Computed values

atomic Cl adsorbed on hydroxylated monoclinic ZrO2(-111), with 4.5 bridging OH per nm², coverage 0.75 per nm² by r²SCAN+rVV10 (remark: not checked against measurements) -> adsorption energy (negative if bound) -1.59 eV, adsorption energy (against half a free Cl2 molecule) -0.28 eV
amorphous HfO2 with 6.7 OH per nm², full inhibitor layer of pyridine (bound by pyridine → pyridine*), 1.19 nm² cell, 1.7 molecules per nm² by optB88-vdW//r²SCAN+rVV10 (remark: r2SCAN+rVV10 missed its lab check on layers' densities and losses; one more molecule would fit; one patch of a glass that a learned potential made; this layer may not form) -> mean reaction energy per molecule -1.16 eV, reaction energy of putting back the most weakly held molecule -0.91 eV
vitreous HfAl2O5, reaction Al-O + H2O → Al-OH + H-O of one molecule with one Al-O bond, at one 1.71 Å bond picked for a low transition state, with the attacked Al bonded to 4 O, and the leaving O to 2 Al and 1 Hf at angles of 123° and 128° to the bond by r²SCAN+rVV10 (remark: not checked against measurements; a learned potential made the glass; other bonds change too; the search is unsure in glasses with a metal) -> energy of the molecule beside the bond before it reacts (relative to the free gas and the empty glass) -0.48 eV
Zr at the fcc Cu Σ5 (310)[001] symmetric tilt GB, substituting for Cu 2.7 Å from the boundary plane, one solute atom per 0.81 nm² by DFT (r2SCAN) (remark: this method missed its lab check) -> segregation energy from a substitutional site in bulk Cu (negative if bound) -0.31 eV
the reaction Ru(C6H6)(chd)(g) + 5 CH3CH2OH(g) → Ru(s) + 5 CH3CHO(g) + 6 C2H4(g), chd: 1,3-cyclohexadiene by optB88-vdW//rev-vdW-DF2 (remark: this method missed its lab check, putting depositions too far uphill) -> electronic reaction energy 4.36 eV, reaction free energy with each gas at 1 bar (200 °C) -0.67 eV, reaction free energy with each gas at 1 bar (300 °C) -1.56 eV, reaction free energy with each gas at 1 bar (400 °C) -2.45 eV
layered hexagonal GaN doped with 25 cat% Er, held flat, stress-free, one quasi-random Ga36Er12N48 cell by DFT (PBEsol) (remark: the same calculation in HSE06 missed its lab check; 4f levels left out) -> calculated band gap (counting any defect levels) 1.1 eV
reduced-density amorphous InGaZnO4 (ρ = 4.75 g cm⁻³), In atom (neighbours O at 2.10, 2.12, 2.15, 2.16, 2.23 and 2.56 Å; nearest metal Ga at 3.09 Å; 2.56 Å from the defect) at interstitial H (charge +1; as a hydroxyl; nearest metals Zn at 2.5 Å, In at 2.6 Å, Zn at 2.6 Å, In at 2.8 Å and In at 3.0 Å) by DFT (r2SCAN) (remark: not checked against measurements; a learned potential made the glass; without the cell's charged background, about 0.2 eV higher per unit of positive charge; with the core hole its sign may differ) -> initial-state In 1s binding-energy shift (relative to its element's mean in the defect-free film) 0.34 eV, initial-state In 1s binding-energy shift (relative to the same atom without the defect) 0.58 eV
amorphous In-Ga-Zn oxide (In:Ga:Zn = 1:3:6), O atom (of a hydroxyl; neighbours Zn at 2.04 Å (which has 5 O), Zn at 2.05 Å (4 O), Ga at 2.11 Å (5 O); H at 0.974 Å; 0.97 Å from the defect) at interstitial H (charge -1; as a hydroxyl; nearest metals Zn at 2.5 Å, Zn at 2.6 Å, Zn at 2.7 Å, Ga at 2.8 Å and Ga at 2.8 Å) by DFT (r2SCAN) (remark: not checked against measurements; a learned potential made the glass; metals trap two of the electrons, and in HSE06 such forms are almost never as stable as charge +1; without the cell's charged background, about 0.2 eV higher per unit of positive charge; with the core hole its sign may differ) -> initial-state O 1s binding-energy shift (relative to its element's mean in the defect-free film) 0.85 eV, initial-state O 1s binding-energy shift (relative to the same atom without the defect) 1.05 eV
NiAl [Pm-3m], free-standing 1.29 nm thick (100) film, 9 atomic layers, both faces Al-terminated, with 6.1 F atoms/nm² adsorbed in an ordered layer on the top face, 300 K, current along [011] by RPBE on rescaled r²SCAN geometries (remark: not checked against measurements) -> ballistic conductance per width 16.4 G₀/nm, ballistic conductance per cross-sectional area 0.968 ×10¹⁵ S/m², ratio to the bulk's ballistic conductance per area 0.971, ratio to the bulk's conductivity (at the same constant relaxation time) 0.887, ratio to the clean film's ballistic conductance (along the same crystal direction) 1.01
amorphous In-Ga-Zn oxide (In:Ga:Zn = 3:1:1), O atom (neighbours Ga at 1.88 Å (which has 4 O), Zn at 2.04 Å (3 O), In at 2.12 Å (5 O), Zn at 2.15 Å (5 O); 2.56 Å from the defect) at an O vacancy (charge 0; the missing O was bonded to 2 In and 2 Zn; nearest metals In at 1.8 Å, Zn at 2.0 Å, Zn at 2.1 Å, In at 2.4 Å and Zn at 3.2 Å) by HSE06 on r²SCAN geometries (remark: such values missed their lab check; a learned potential made the glass) -> quadrupole coupling C_Q of ¹⁷O 2.75 MHz, field-gradient asymmetry η 0.63
clean Mo(110), reaction Mo(CO)6 → Mo(CO)5* + CO* at a full inhibitor layer of methanethiol (bound by MeSH → CH3S* + ½ H2; 7.8 per nm²), 1.54 nm² cell, gas at 10 Pa by transition-state theory on r²SCAN+rVV10 (remark: not checked against measurements; a by-product's leaving isn't counted; from a constrained structure, not a true saddle; the product can fall back, so it assumes a further step that takes 1 s; with estimated vibrations) -> log10 of the net rate per site in s⁻¹, ignoring competing reactions (150 °C) -21.1, log10 of the net rate per site in s⁻¹, ignoring competing reactions (250 °C) -20.0, log10 of the net rate per site in s⁻¹, ignoring competing reactions (350 °C) -19.2
amorphous In-Ga-Zn oxide (In:Ga:Zn = 10:1:1), O atom (bonded to 4 In; 3.02 Å from the defect) at interstitial H (charge -1; as a hydroxyl; nearest metals In at 2.4 Å, In at 2.5 Å, In at 2.5 Å, In at 2.6 Å and In at 3.1 Å) by DFT (r2SCAN) (remark: not checked against measurements; a learned potential made the glass; it may ionize in a larger cell; metals trap two of the electrons, and in HSE06 such forms are almost never as stable as charge +1; includes a lasting rearrangement of the glass; without the cell's charged background, about 0.2 eV higher per unit of positive charge; with the core hole its sign may differ) -> initial-state O 1s binding-energy shift (relative to its element's mean in the defect-free film) 0.14 eV, initial-state O 1s binding-energy shift (relative to the same atom without the defect) 0.00 eV
β-Si3N4 [P63/m], interstitial O next to interstitial O, charge -2, on the N site with 3 Si at 1.73 to 1.74 Å, atom: N with 1 N at 1.45 Å and 2 Si at 1.67 to 1.90 Å, part of the defect by HSE06 ΔSCF on r²SCAN geometries (remark: such values missed their lab check) -> core-level N 1s binding-energy shift (relative to the mean over N's sites in the perfect crystal) -1.32 eV
elementary step SiH2Br2* → SiHBr2* + H* on Si-terminated MoSi2(10-11) (hexagonal phase) by harmonic transition-state theory on r²SCAN+rVV10//rev-vdW-DF2 (remark: the same calculation in rev-vdW-DF2 missed its lab check on barriers; the saddle is mainly another motion than the bond's breaking; further bonds break past the saddle) -> log10 of the forward rate constant in s⁻¹ (200 °C) 9.7, log10 of the forward rate constant in s⁻¹ (300 °C) 10.1, log10 of the forward rate constant in s⁻¹ (400 °C) 10.4, log10 of the reaction probability per collision from the gas (300 °C) -2.2
regular Al-O bond near the interface of Al2O3 on Ga-terminated GaAs(001), 1.2 Å into the amorphous Al2O3 from interface 1, the upper cation-terminated (001) face of GaAs against Al2O3, total charge 0, reaction: Al-O + HF → Al-F + H-O by DFT (r2SCAN) (remark: one path at one site in one model; the bonds that change differ from those named; may include a change elsewhere in the stack; not checked against measurements) -> energy of the transition state relative to the neutral site alone and HF in the gas 0.63 eV, energy of the final state relative to the neutral site alone and HF in the gas -0.95 eV
gas-phase DEA reaction Si(SiH3)F3 + e⁻ → Si(SiH3)F2⁻ + F by r²SCAN-D4//ωB97X-D3(BJ) (remark: not checked against measurements) -> thermochemical threshold energy at 0 K 4.90 eV
4H-silicon carbide [P6_3mc], C-site F, 4H polytype, hexagonal (h) C site, charge -1, F relaxed off the site, no free-carrier scattering, 1e20 defects/cm³, 300 K, relaxation-time approximation by HSE06 (partly with r²SCAN force constants) + T-matrix and Boltzmann transport (remark: the same calculation in r2SCAN missed its lab check on dopants that give free carriers; the defect's scattering is probably a little low; from a small supercell, whose images affect the defect strongly) -> phonon frequency (below which 50% of the heat is carried) 2.4 THz, phonon mean free path (below which 50% of the heat is carried) 2900 nm
CaF2 [Fm-3m], Ti on Ca's site, with the pure elements as reservoirs by hybrid DFT (HSE06) (remark: a hybrid suits this metal reservoir poorly; not checked against measurements) -> formation energy with Fermi level in mid gap 1.32 eV, most stable charge with Fermi level in mid gap 1 e, formation energy with Fermi level at valence band top (charge +2) -7.18 eV, formation energy with Fermi level at valence band top (charge +1) -3.40 eV, formation energy with Fermi level at valence band top (charge 0) 2.55 eV, formation energy with Fermi level at valence band top (charge -2) 21.22 eV
bare RuAl(110), surface Ru atom (bonded to 6 Al and 4 Ru, and to 3 C and Ru of the adsorbate; 0.4 Å above the adsorbate-free surface's top heavy atom) beside reacted (benzene)(1,3-cyclohexadiene)ruthenium (split into C12H13Ru (on Al and Ru) and H (on Ru)), coverage 1.00 per nm² by r²SCAN+rVV10 (remark: other products may be lower) -> shortest bond length Ru-Al 2.58 Å, longest bond length Ru-Al 2.84 Å, shortest bond length Ru-Ru 2.95 Å, longest bond length Ru-Ru 3.24 Å, shortest bond length Ru-C (to the adsorbate) 2.14 Å, longest bond length Ru-C (to the adsorbate) 2.43 Å
CH3C(C)CH3 adspecies on the Si termination of TaSi2(10-12) by optB88-vdW//rev-vdW-DF2 (remark: the same calculation in rev-vdW-DF2 missed its lab check) -> formation energy (against CH4(g) and H2(g)) 2.82 eV
electron-impact cracking of SnF4(OH2) gas to SnF4⁺ + H2O + 2e⁻ by PBE0-D3(BJ)//ωB97X-D3(BJ) (remark: not checked against measurements) -> thermochemical threshold energy at 0 K 14.52 eV
loss of a C atom from CCHC* to the Ir(111) surface, leaving CHC* + C* by rev-vdW-DF2 -> C-C distance in the transition state (breaking bond) 2.21 Å, magnitude of the transition state's imaginary frequency (rigid slab) 326 cm-1, net Bader charge on the adsorbate in the transition state -0.74 e, zero-point correction to the forward barrier -0.10 eV
gas-phase dissociative ionization e⁻ + Sn(OtBu)3 → Sn(OtBu)2 + OtBu⁺ (rearranged) + 2 e⁻ by PBE0-D3(BJ)//ωB97X-D3(BJ) (remark: not checked against measurements) -> thermochemical threshold energy at 0 K 7.31 eV
Ti-N cleavage by Cl⁻(aq) in Ti(OH)3-NHTi(OH)3 (oxidized Ti nitride surface, cluster model), 3 further explicit waters, etchant at 1 mol/L, a path on which the metal first binds the new group by LC-ωPBE-D3(BJ)/SMD//B3LYP-D4 (remark: this method missed its lab check; the change with temperature is unreliable; a lower path may exist; the metal has fewer neighbors than in many solids, so may react far more easily than its film; the metal may hold too few waters; ωB97M-V's barriers on metals are below measured ones; forms with a further bridge, which can be much lower, were left out) -> log10 of the Eyring rate per bond in s⁻¹ (80 °C, 1 mol/L of etchant) -4.7